{"formula": "monoclinic Cu2S5Sr2U", "sg": "C2/m", "xc": "DFT (PBEsol)", "lattice parameter along the a axis [angstrom]": 12.88, "b-axis length [angstrom]": 3.905, "c lattice constant [angstrom]": 9.163}
{"formula": "monoclinic ordered In2S1.5Se1.5", "sg": "Pm", "xc": "r2SCAN+D3(BJ)", "lattice parameter along the a axis [angstrom]": 9.712, "b-axis length [angstrom]": 3.872, "c lattice constant [angstrom]": 13.64, "density [g/cc]": 5.160, "mean nearest-neighbor separation [angstrom]": 2.555, "cell angle beta (conventional cell) [°]": 96.34}
{"formula": "monoclinic ordered Mg0.125Cd0.875Te", "sg": "Cm", "case": "As_Te (site 3 of 8), 1-in-24 replacement", "xc": "r2SCAN meta-GGA", "lattice parameter along the a axis [angstrom]": 7.995, "b-axis length [angstrom]": 4.617, "c lattice constant [angstrom]": 30.22, "average nearest-neighbor distance at the 4-coordinate dopant site [angstrom]": 2.605, "change in average atomic volume [%]": -0.998}
{"formula": "monoclinic HfO4Zn2", "sg": "C2/m", "case": "S_O (3-fold site), 1-in-20 replacement", "xc": "HSE06 hybrid DFT", "lattice parameter along the a axis [angstrom]": 11.14, "b-axis length [angstrom]": 3.293, "c lattice constant [angstrom]": 5.243, "average nearest-neighbor distance at the 3-coordinate dopant site [angstrom]": 2.447, "change in average atomic volume [%]": 1.156}
{"formula": "Ba2SrTeO6", "sg": "R-3", "case": "Y substituting for Ba, 1 in 8", "xc": "r2SCAN meta-GGA", "lattice parameter along the a axis [angstrom]": 6.121, "c lattice constant [angstrom]": 14.75, "change in average atomic volume [%]": 0.287}
{"formula": "hcp Ru", "measured": "a = 2.706 Å (close-packed hexagonal, 298 K)", "xc": "r2SCAN meta-GGA", "lattice parameter along the a axis [angstrom]": 2.703, "c lattice constant [angstrom]": 4.265}
{"formula": "La2ScTaO7", "sg": "Imma", "case": "Cd substituting for Sc, 1 in 4", "xc": "r2SCAN meta-GGA", "lattice parameter along the a axis [angstrom]": 7.499, "b-axis length [angstrom]": 7.625, "c lattice constant [angstrom]": 10.74, "average nearest-neighbor distance at the 6-coordinate dopant site [angstrom]": 2.247, "change in average atomic volume [%]": 0.966}
{"formula": "trigonal As2Bi4S3", "sg": "P-3m1", "case": "Br_S (3-fold site), 1-in-12 replacement", "xc": "r2SCAN+D3(BJ)", "lattice parameter along the a axis [angstrom]": 4.142, "c lattice constant [angstrom]": 16.20, "average nearest-neighbor distance at the 3-coordinate dopant site [angstrom]": 3.046, "change in average atomic volume [%]": 1.775}
{"formula": "InGa3Al4Se8", "sg": "P3m1", "xc": "r2SCAN+D3(BJ)", "lattice parameter along the a axis [angstrom]": 3.776, "c lattice constant [angstrom]": 32.72}
{"formula": "tetragonal Se4SnY5", "sg": "I4/m", "xc": "r2SCAN meta-GGA", "lattice parameter along the a axis [angstrom]": 9.283, "c lattice constant [angstrom]": 5.867}
{"formula": "monoclinic As4Ga6PSb", "sg": "Cm", "xc": "r2SCAN meta-GGA", "lattice parameter along the a axis [angstrom]": 14.99, "b-axis length [angstrom]": 4.023, "c lattice constant [angstrom]": 9.629}
{"formula": "rhombohedral Al3Ti", "sg": "R-3m", "xc": "r2SCAN meta-GGA", "lattice parameter along the a axis [angstrom]": 2.905, "c lattice constant [angstrom]": 26.91}
{"formula": "monoclinic Al5As8Ga2In", "sg": "Cm", "case": "B_Al (site 1 of 5), 1-in-10 replacement", "xc": "r2SCAN meta-GGA", "lattice parameter along the a axis [angstrom]": 26.28, "b-axis length [angstrom]": 4.014, "c lattice constant [angstrom]": 6.958, "average nearest-neighbor distance at the 4-coordinate dopant site [angstrom]": 2.201, "change in average atomic volume [%]": -2.750}
{"formula": "karrooite (MgTi2O5)", "sg": "Cmcm", "case": "Ir substituting for Ti, 1 in 12", "xc": "HSE06 hybrid DFT", "lattice parameter along the a axis [angstrom]": 3.732, "b-axis length [angstrom]": 9.712, "c lattice constant [angstrom]": 10.01, "average nearest-neighbor distance at the 6-coordinate dopant site [angstrom]": 1.997, "change in average atomic volume [%]": 0.557}
{"formula": "hexagonal AsBiHf4P2", "sg": "P-6m2", "xc": "r2SCAN meta-GGA", "lattice parameter along the a axis [angstrom]": 3.767, "c lattice constant [angstrom]": 12.98}
{"formula": "tetragonal Au2CaO4", "sg": "I4_1/a", "case": "S_O, 1-in-16 replacement", "xc": "HSE06 hybrid DFT", "lattice parameter along the a axis [angstrom]": 6.107, "c lattice constant [angstrom]": 10.19, "average nearest-neighbor distance at the 2-coordinate dopant site [angstrom]": 2.243, "change in average atomic volume [%]": 4.122}